organosilicate glass (SiCOH) with 25% of its bridges as Si-CH2-Si (Si32C16O48H32 model), one He atom, at the diffusion bottleneck of one supercell, ring containing 8 Si, 2 C and 6 O, centred 2.17 Å from the nearest atom of the undistorted network, closest approach He···H 2.20 Å; PBE0-D3(BJ) on r2SCAN+rVV10 geometries (remark: not checked against measurements; the glass is a bond-switching model); barrier to permeation (highest point of the easiest path through the glass, relative to the free gas) 0.20 eV; barrier to diffusion (highest point of the easiest path through the glass, relative to the lowest site) 0.24 eV
6-atom Al cluster on the bare m-HfO2(-111) surface, lowest-energy isomer identified, without surface reaction; rev-vdW-DF2 (remark: the same calculation in r2SCAN+rVV10 missed its lab check); energy per atom relative to the bulk metal 0.61 eV; binding energy per atom against free atoms (positive if bound) 2.73 eV; energy to split into adsorbed clusters of 4 and 2 atoms 1.57 eV; energy to split into adsorbed clusters of 3 and 3 atoms 1.74 eV
polar orthorhombic (Pca21) Hf0.5Zr0.5O2 with Y on 6.25% of the cation sites and compensating vacancies on 1.56% of the O sites, (111) film, -2% biaxial strain, Hf15Zr15Y2O63 SQS cell, single domain, axis 1 = long axis, axis 3 ∥ P (fluorite reference); r²SCAN (remark: not checked against measurements); elastic constant C44 86 GPa; elastic constant C55 83 GPa; elastic constant C66 121 GPa
porous organosilicate glass (SiCOH) with two methyl groups to three Si (modelled as Si27C18O45H54), reaction Si-CH3 + H2O → Si-OH + CH4 of one molecule with one Si-CH3 bond, at one 1.83 Å bond picked for a low transition state, with the attacked Si bonded to 3 O and 1 C, and the leaving C to 3 H and 1 Si at angles of 110°, 110° and 112° to the bond; r2SCAN on r2SCAN+rVV10 geometries (remark: not checked against measurements; the glass is a bond-switching model); energy of the molecule beside the bond before it reacts (relative to the free gas and the empty glass) -0.26 eV
GeH4 on unpassivated, bare Co(0001), coverage 1.19 per nm², reacted: split into GeH (on Co) and 3 × H (on Co), 3 Ge-H bonds opened; rev-vdW-DF2; shortest bond from adsorbate Ge to surface Co 2.30 Å
H_i in a-In-Ga-Zn-O (In:Ga:Zn = 5:1:3), sample-averaged value; HISS (remark: a learned potential made the glass; the activation energy is too high, to judge by measurements); long-range migration barrier from the deepest site (charge +1) 1.61 eV
acetylacetone (enol) adsorbed on hydroxylated α-Al2O3(0001), with 15.3 bridging OH per nm², coverage 0.73 per nm², intact; HSE06-D3//r2SCAN+rVV10 (remark: not checked against measurements); adsorption energy (negative if bound) -0.87 eV
amorphous InGaZnO4 generated with a cooling rate of 3 K/ps, O atom (bonded to 3 In and 1 Ga; to 3 In without the defect; 2.74 Å from the defect) at interstitial H (charge -1; as H on metal; nearest metals Zn at 1.6 Å, In at 1.8 Å, In at 3.4 Å, In at 3.4 Å and Zn at 3.4 Å); LAK on r2SCAN geometries (remark: such values missed their lab check; a learned potential made the glass; usually not the lowest form at this charge; includes a lasting rearrangement of the glass); quadrupole coupling C_Q of ¹⁷O 2.22 MHz